Simulation summary

| Formula | Symmetry | Case | Functional | Remark | Result |
|---|---|---|---|---|---|
| wurtzite AlN | P63mc | P on Al's site, net spin 0 μB at charge +2 and 1 μB at charge +1 | r²SCAN | one charge is never the lowest (negative U); from an extrapolated curve; such values missed their lab check | Franck–Condon relaxation energy in charge state +1 after a vertical transition from charge state +2 1.56 eV; S<sub>HR</sub> in charge state +1, from the geometry of charge state +2 25 |
| α-Al<sub>2</sub>O<sub>3</sub> | - | (Vac<sub>O</sub>–Mg<sub>Al</sub>) defect complex, total spin moment of 1 μB in the 0 charge state and 0 μB in the -1 charge state | HISS | such values missed their lab check | Franck–Condon relaxation energy in charge state 0 after a vertical transition from charge state -1 1.73 eV; S<sub>HR</sub> in charge state 0, from the geometry of charge state -1 26; energy of the effective phonon mode at charge 0, 1D configuration coordinate for the 0/-1 transition 60 meV; Franck–Condon relaxation energy in charge state -1 after a vertical transition from charge state 0 1.67 eV; S<sub>HR</sub> in charge state -1, from the geometry of charge state 0 25; energy of the effective phonon mode at charge -1, 1D configuration coordinate for the 0/-1 transition 59 meV |
| β-Si3N4 | P63/m | interstitial H next to interstitial H, net spin 1 μB at charge -1 and 0 μB at charge -2, in a metastable form at charge -2 | HISS | one charge is never the lowest (negative U); a lower electronic state was found; the pair isn't bound at some charges; such values missed their lab check | Franck–Condon relaxation energy in charge state -1 after a vertical transition from charge state -2 2.18 eV; S<sub>HR</sub> in charge state -1, from the geometry of charge state -2 41; energy of the effective phonon mode at charge -1, 1D configuration coordinate for the -1/-2 transition 50 meV; Franck–Condon relaxation energy in charge state -2 after a vertical transition from charge state -1 1.60 eV; S<sub>HR</sub> in charge state -2, from the geometry of charge state -1 27; energy of the effective phonon mode at charge -2, 1D configuration coordinate for the -1/-2 transition 55 meV |
| c-BN | - | H<sub>i</sub>, total magnetization (μB): 1 for q = 0, 0 for q = -1, metastable minimum for q = -1 | HISS | such values missed their lab check | Franck–Condon relaxation energy in charge state 0 after a vertical transition from charge state -1 1.29 eV; S<sub>HR</sub> in charge state 0, from the geometry of charge state -1 10; energy of the effective phonon mode at charge 0, 1D configuration coordinate for the 0/-1 transition 123 meV; Franck–Condon relaxation energy in charge state -1 after a vertical transition from charge state 0 1.16 eV; S<sub>HR</sub> in charge state -1, from the geometry of charge state 0 8.5; energy of the effective phonon mode at charge -1, 1D configuration coordinate for the 0/-1 transition 133 meV |
| 2H-S<sub>2</sub>W | - | Cl<sub>S</sub>, total spin moment of 0 μB in the +1 charge state and 1 μB in the 0 charge state | DD-r2SCAN | such values missed their lab check | Franck–Condon relaxation energy in charge state +1 after a vertical transition from charge state 0 0.36 eV; S<sub>HR</sub> in charge state +1, from the geometry of charge state 0 13; energy of the effective phonon mode at charge +1, 1D configuration coordinate for the +1/0 transition 28 meV; energy of the effective phonon mode at charge 0, 1D configuration coordinate for the +1/0 transition 17 meV; 0 K emission peak width (FWHM) for capture of a VBM hole by the 0 charge state 0.21 eV |
| C | Fd-3m | (Vac<sub>C</sub>–O<sub>C</sub>) defect complex, total spin moment of 2 μB in the 0 charge state and 3 μB in the -1 charge state | DD-r2SCAN | the spin is unsure; such values missed their lab check | Franck–Condon relaxation energy in charge state 0 after a vertical transition from charge state -1 0.95 eV; S<sub>HR</sub> in charge state 0, from the geometry of charge state -1 12; energy of the effective phonon mode at charge 0, 1D configuration coordinate for the 0/-1 transition 81 meV; Franck–Condon relaxation energy in charge state -1 after a vertical transition from charge state 0 1.50 eV; S<sub>HR</sub> in charge state -1, from the geometry of charge state 0 19; energy of the effective phonon mode at charge -1, 1D configuration coordinate for the 0/-1 transition 79 meV |
| β-Ga<sub>2</sub>O<sub>3</sub> | - | (Vac<sub>Ga</sub>–F<sub>O</sub>) defect complex, 4 O around the Ga site (mean 1.84 Å) and 3 Ga around the O site (mean 1.91 Å), M = 2 μ_B for charge 0, 1 μ_B for charge -1 | HISS | such values missed their lab check | Franck–Condon relaxation energy in charge state 0 after a vertical transition from charge state -1 1.35 eV; S<sub>HR</sub> in charge state 0, from the geometry of charge state -1 34; energy of the effective phonon mode at charge 0, 1D configuration coordinate for the 0/-1 transition 35 meV; Franck–Condon relaxation energy in charge state -1 after a vertical transition from charge state 0 1.65 eV; S<sub>HR</sub> in charge state -1, from the geometry of charge state 0 39; energy of the effective phonon mode at charge -1, 1D configuration coordinate for the 0/-1 transition 39 meV |
| MgO | Fm-3m | Hf<sub>Mg</sub>, total spin moment of 1 μB in the +1 charge state and 2 μB in the 0 charge state | HISS | such values missed their lab check | Franck–Condon relaxation energy in charge state +1 after a vertical transition from charge state 0 1.30 eV; S<sub>HR</sub> in charge state +1, from the geometry of charge state 0 16; energy of the effective phonon mode at charge +1, 1D configuration coordinate for the +1/0 transition 78 meV; energy of the effective phonon mode at charge 0, 1D configuration coordinate for the +1/0 transition 76 meV |
| zinc-blende AsGa | F-43m | (H<sub>i</sub>–S<sub>As</sub>) defect complex, total magnetization (μB): 0 for q = +2, 1 for q = +1, metastable minimum for q = +2 | HISS | one charge is never the lowest (negative U); the pair isn't bound at some charges; such values missed their lab check | Franck–Condon relaxation energy in charge state +2 after a vertical transition from charge state +1 1.00 eV; S<sub>HR</sub> in charge state +2, from the geometry of charge state +1 33; energy of the effective phonon mode at charge +2, 1D configuration coordinate for the +2/+1 transition 31 meV; Franck–Condon relaxation energy in charge state +1 after a vertical transition from charge state +2 0.60 eV; S<sub>HR</sub> in charge state +1, from the geometry of charge state +2 23; energy of the effective phonon mode at charge +1, 1D configuration coordinate for the +2/+1 transition 26 meV |
| HfO<sub>4</sub>Zr | Pc | (H<sub>i</sub>–C<sub>O</sub>) defect complex, O position, neighbour shell 1 Hf + 2 Zr averaging 2.11 Å, spin moment 0 μB at q = +1, 1 μB at q = 0 | HISS | a lower electronic state was found; one charge is never the lowest (negative U); such values missed their lab check | Franck–Condon relaxation energy in charge state +1 after a vertical transition from charge state 0 2.79 eV |
| InGaZnO4 | P2/m | Al on Zn's site next to a vacancy of Ga, with its cations ordered, net spin 1 μB at charge +1 and 0 μB at charge 0 | HISS | one charge is never the lowest (negative U); such values missed their lab check | Franck–Condon relaxation energy in charge state +1 after a vertical transition from charge state 0 1.58 eV; S<sub>HR</sub> in charge state +1, from the geometry of charge state 0 44; energy of the effective phonon mode at charge +1, 1D configuration coordinate for the +1/0 transition 33 meV; Franck–Condon relaxation energy in charge state 0 after a vertical transition from charge state +1 1.67 eV; S<sub>HR</sub> in charge state 0, from the geometry of charge state +1 45; energy of the effective phonon mode at charge 0, 1D configuration coordinate for the +1/0 transition 34 meV |
| zinc-blende InP | F-43m | Mo<sub>In</sub>, total spin moment of 2 μB in the +1 charge state and 1 μB in the 0 charge state | DD-r2SCAN | such values missed their lab check | Franck–Condon relaxation energy in charge state +1 after a vertical transition from charge state 0 0.09 eV; S<sub>HR</sub> in charge state +1, from the geometry of charge state 0 4.5; energy of the effective phonon mode at charge +1, 1D configuration coordinate for the +1/0 transition 17 meV; Franck–Condon relaxation energy in charge state 0 after a vertical transition from charge state +1 0.09 eV; S<sub>HR</sub> in charge state 0, from the geometry of charge state +1 4.5; energy of the effective phonon mode at charge 0, 1D configuration coordinate for the +1/0 transition 17 meV |
| cubic Sc2O3 | Ia-3 | vacancy of Sc, on the Sc site with 6 O neighbours at a mean 2.12 Å, net spin 0 μB at charge -1 and 1 μB at charge -2, in a metastable form at charge -2 | HSE | one charge is never the lowest (negative U); a lower electronic state was found; such values missed their lab check | Franck–Condon relaxation energy in charge state -1 after a vertical transition from charge state -2 2.57 eV; Franck–Condon relaxation energy in charge state -2 after a vertical transition from charge state -1 3.95 eV |
| zinc-blende SeZn | - | Fe<sub>Zn</sub>, total spin moment of 5 μB in the +1 charge state and 4 μB in the 0 charge state | HISS | such values missed their lab check | Franck–Condon relaxation energy in charge state +1 after a vertical transition from charge state 0 0.29 eV; S<sub>HR</sub> in charge state +1, from the geometry of charge state 0 12; energy of the effective phonon mode at charge +1, 1D configuration coordinate for the +1/0 transition 23 meV; Franck–Condon relaxation energy in charge state 0 after a vertical transition from charge state +1 0.31 eV; S<sub>HR</sub> in charge state 0, from the geometry of charge state +1 12; energy of the effective phonon mode at charge 0, 1D configuration coordinate for the +1/0 transition 24 meV |
| rhombohedral AlLaO<sub>3</sub> | R-3c | vanadium-on-Al substitution, total spin moment of 2 μB in the 0 charge state and 3 μB in the -1 charge state | HISS | such values missed their lab check | Franck–Condon relaxation energy in charge state 0 after a vertical transition from charge state -1 1.11 eV; S<sub>HR</sub> in charge state 0, from the geometry of charge state -1 21; energy of the effective phonon mode at charge 0, 1D configuration coordinate for the 0/-1 transition 46 meV; Franck–Condon relaxation energy in charge state -1 after a vertical transition from charge state 0 1.08 eV; S<sub>HR</sub> in charge state -1, from the geometry of charge state 0 21; energy of the effective phonon mode at charge -1, 1D configuration coordinate for the 0/-1 transition 45 meV |
| sinoite (N<sub>2</sub>OSi<sub>2</sub>) | - | F<sub>O</sub>, total spin moment of 0 μB in the +1 charge state and 1 μB in the 0 charge state | r²SCAN | one charge is never the lowest (negative U); such values missed their lab check | Franck–Condon relaxation energy in charge state +1 after a vertical transition from charge state 0 2.54 eV |
| rutile GeO<sub>2</sub> | - | Cr<sub>Ge</sub>, total spin moment of 2 μB in the 0 charge state and 3 μB in the -1 charge state | r²SCAN | such values missed their lab check | Franck–Condon relaxation energy in charge state 0 after a vertical transition from charge state -1 0.76 eV; S<sub>HR</sub> in charge state 0, from the geometry of charge state -1 9.4; energy of the effective phonon mode at charge 0, 1D configuration coordinate for the 0/-1 transition 74 meV; Franck–Condon relaxation energy in charge state -1 after a vertical transition from charge state 0 0.78 eV; S<sub>HR</sub> in charge state -1, from the geometry of charge state 0 9.6; energy of the effective phonon mode at charge -1, 1D configuration coordinate for the 0/-1 transition 76 meV |
| zinc-blende GeSi | - | (H<sub>i</sub>–C<sub>Si</sub>) defect complex, atomically ordered alloy, net magnetization 1 μB/cell (q = 0), 0 μB/cell (q = -1), metastable structure at q = -1 | r²SCAN | the same atoms are lower as another defect; such values missed their lab check | Franck–Condon relaxation energy in charge state 0 after a vertical transition from charge state -1 0.18 eV; S<sub>HR</sub> in charge state 0, from the geometry of charge state -1 12; energy of the effective phonon mode at charge 0, 1D configuration coordinate for the 0/-1 transition 15 meV; Franck–Condon relaxation energy in charge state -1 after a vertical transition from charge state 0 0.12 eV; S<sub>HR</sub> in charge state -1, from the geometry of charge state 0 8.7; energy of the effective phonon mode at charge -1, 1D configuration coordinate for the 0/-1 transition 14 meV |
| polar orthorhombic HfO<sub>2</sub> | Pca2<sub>1</sub> | C<sub>O</sub>, O site surrounded by 3 Hf atoms averaging 2.10 Å away, m<sub>tot</sub>(q = +1) = 1 μB, m<sub>tot</sub>(q = 0) = 0 μB, q = +1 not in its ground-state configuration | DD-r2SCAN | such values missed their lab check | Franck–Condon relaxation energy in charge state +1 after a vertical transition from charge state 0 1.20 eV; S<sub>HR</sub> in charge state +1, from the geometry of charge state 0 34; energy of the effective phonon mode at charge +1, 1D configuration coordinate for the +1/0 transition 30 meV; Franck–Condon relaxation energy in charge state 0 after a vertical transition from charge state +1 1.14 eV; S<sub>HR</sub> in charge state 0, from the geometry of charge state +1 34; energy of the effective phonon mode at charge 0, 1D configuration coordinate for the +1/0 transition 28 meV |
| zircon-type HfO<sub>4</sub>Si | - | Cu<sub>Hf</sub>, total spin moment of 4 μB in the +1 charge state and 3 μB in the 0 charge state | r²SCAN | the same atoms are lower as another defect; the spin is unsure; one charge would lose its carrier to a band; from an extrapolated curve; such values missed their lab check | Franck–Condon relaxation energy in charge state +1 after a vertical transition from charge state 0 0.35 eV; S<sub>HR</sub> in charge state +1, from the geometry of charge state 0 4.7 |
| alpha-GaN | - | (Li<sub>Ga</sub>–Al<sub>Ga</sub>) defect complex, total spin moment of 3 μB in the +1 charge state and 2 μB in the 0 charge state | HSE | the same atoms are lower as another defect; the spin is unsure; from an extrapolated curve; such values missed their lab check | Franck–Condon relaxation energy in charge state +1 after a vertical transition from charge state 0 0.51 eV; S<sub>HR</sub> in charge state +1, from the geometry of charge state 0 13 |
| B4 OZn | - | P<sub>O</sub>, total magnetization (μB): 0 for q = +3, 1 for q = +2, metastable minimum for q = +3 | HISS | the same atoms are lower as another defect; a lower electronic state was found; it has rearranged away from the named sites; one charge is never the lowest (negative U); from an extrapolated curve; such values missed their lab check | Franck–Condon relaxation energy in charge state +2 after a vertical transition from charge state +3 2.01 eV |
| rutile O<sub>2</sub>Sn | P4<sub>2</sub>/mnm | Vac<sub>Sn</sub>, total spin moment of 1 μB in the -3 charge state and 0 μB in the -4 charge state | DD-r2SCAN | an unsure charge correction; such values missed their lab check | Franck–Condon relaxation energy in charge state -3 after a vertical transition from charge state -4 1.27 eV; S<sub>HR</sub> in charge state -3, from the geometry of charge state -4 36; energy of the effective phonon mode at charge -3, 1D configuration coordinate for the -3/-4 transition 31 meV; Franck–Condon relaxation energy in charge state -4 after a vertical transition from charge state -3 1.41 eV; S<sub>HR</sub> in charge state -4, from the geometry of charge state -3 37; energy of the effective phonon mode at charge -4, 1D configuration coordinate for the -3/-4 transition 34 meV |
| 4H-SiC | P63mc | F on C's site next to interstitial F, on the quasi-cubic site of C, net spin 0 μB at charge +2 and 1 μB at charge +1 | HISS | such values missed their lab check | Franck–Condon relaxation energy in charge state +2 after a vertical transition from charge state +1 0.18 eV; S<sub>HR</sub> in charge state +2, from the geometry of charge state +1 2.4; energy of the effective phonon mode at charge +2, 1D configuration coordinate for the +2/+1 transition 54 meV; Franck–Condon relaxation energy in charge state +1 after a vertical transition from charge state +2 0.17 eV; S<sub>HR</sub> in charge state +1, from the geometry of charge state +2 2.3; energy of the effective phonon mode at charge +1, 1D configuration coordinate for the +2/+1 transition 51 meV |
| Ge-I | - | (C<sub>Ge</sub>–Bi<sub>Ge</sub>) defect complex, total spin moment of 0 μB in the +1 charge state and 1 μB in the 0 charge state | HSE | such values missed their lab check | Franck–Condon relaxation energy in charge state +1 after a vertical transition from charge state 0 0.33 eV; S<sub>HR</sub> in charge state +1, from the geometry of charge state 0 17; energy of the effective phonon mode at charge +1, 1D configuration coordinate for the +1/0 transition 19 meV; energy of the effective phonon mode at charge 0, 1D configuration coordinate for the +1/0 transition 12 meV |
| monoclinic O<sub>2</sub>Zr | - | C<sub>O</sub>, O site surrounded by 3 Zr atoms averaging 2.09 Å away, m<sub>tot</sub>(q = +5) = 1 μB, m<sub>tot</sub>(q = +4) = 0 μB, q = +5 not in its ground-state configuration | r²SCAN | it has rearranged away from the named sites; one charge is never the lowest (negative U); from an extrapolated curve; such values missed their lab check | Franck–Condon relaxation energy in charge state +5 after a vertical transition from charge state +4 1.87 eV; S<sub>HR</sub> in charge state +5, from the geometry of charge state +4 23 |
| diamond cubic Si | - | (Ga<sub>Si</sub>–Au<sub>Si</sub>) defect complex, total spin moment of 2 μB in the 0 charge state and 1 μB in the -1 charge state | HSE | the spin is unsure; such values missed their lab check | Franck–Condon relaxation energy in charge state 0 after a vertical transition from charge state -1 0.15 eV; S<sub>HR</sub> in charge state 0, from the geometry of charge state -1 9.9; energy of the effective phonon mode at charge 0, 1D configuration coordinate for the 0/-1 transition 15 meV; Franck–Condon relaxation energy in charge state -1 after a vertical transition from charge state 0 0.14 eV; S<sub>HR</sub> in charge state -1, from the geometry of charge state 0 9.9; energy of the effective phonon mode at charge -1, 1D configuration coordinate for the 0/-1 transition 15 meV |
| alpha-quartz SiO2 | P3221 | Al on Si's site next to As on Si's site, net spin 0 μB at charge 0 and 1 μB at charge -1 | HSE | one charge is never the lowest (negative U); such values missed their lab check | Franck–Condon relaxation energy in charge state 0 after a vertical transition from charge state -1 2.86 eV; S<sub>HR</sub> in charge state 0, from the geometry of charge state -1 80; energy of the effective phonon mode at charge 0, 1D configuration coordinate for the 0/-1 transition 33 meV; Franck–Condon relaxation energy in charge state -1 after a vertical transition from charge state 0 2.35 eV; S<sub>HR</sub> in charge state -1, from the geometry of charge state 0 58; energy of the effective phonon mode at charge -1, 1D configuration coordinate for the 0/-1 transition 36 meV |
| zinc-blende GaP | F-43m | Cl<sub>P</sub>, total spin moment of 0 μB in the +2 charge state and 1 μB in the +1 charge state | r²SCAN | one charge is never the lowest (negative U); such values missed their lab check | Franck–Condon relaxation energy in charge state +2 after a vertical transition from charge state +1 0.05 eV; S<sub>HR</sub> in charge state +2, from the geometry of charge state +1 1.7; energy of the effective phonon mode at charge +2, 1D configuration coordinate for the +2/+1 transition 23 meV; Franck–Condon relaxation energy in charge state +1 after a vertical transition from charge state +2 0.05 eV; S<sub>HR</sub> in charge state +1, from the geometry of charge state +2 1.7; energy of the effective phonon mode at charge +1, 1D configuration coordinate for the +2/+1 transition 23 meV |
| bixbyite In<sub>2</sub>O<sub>3</sub> | Ia-3 | Te<sub>O</sub>, total spin moment of 1 μB in the +1 charge state and 0 μB in the 0 charge state | r²SCAN | one charge is never the lowest (negative U); from an extrapolated curve; such values missed their lab check | Franck–Condon relaxation energy in charge state 0 after a vertical transition from charge state +1 0.75 eV; S<sub>HR</sub> in charge state 0, from the geometry of charge state +1 44 |